DFT results

With BEEF-vdW, we obtain for Li2Ba2AsBi (Amm2) (remark: doubtful: it includes the strain energy of another functional's geometry) an E − E(P-6m2 ordering) of -0.648 meV atom⁻¹.
Calculations on HfTi3Sn2 (P3m1) with rSCAN (remark: doubtful: it includes the strain energy of another functional's geometry) yield an E − E(P-6m2 ordering) of -35.17 meV atom⁻¹.
With TPSS, we obtain for Mg4Pd2GaAl (P-6) (remark: doubtful: it includes the strain energy of another functional's geometry) an E − E(P-6m2 ordering) of -1.393 meV atom⁻¹.
Calculations on CaLaGdCu6 (P63/mmc) with DFT (PBEsol) (remark: doubtful) yield an E − E(P-6m2 ordering) of -5.461 meV atom⁻¹.
Calculations on Na2TaVS4 (P-62m) with r2SCANh (remark: doubtful: it includes the strain energy of another functional's geometry) yield an E − E(P-6m2 ordering) of -7.031 meV atom⁻¹.